Computed values

Compound & Space group & Functional & Result \\
\hline
NbRh$_{2}$ & I4/mmm, #139 & TM & E$_{form}$ -0.28 eV per atom \\
GaInPAs & Pmm2 & B1WC & calculated lowest direct bandgap 1.105 eV \\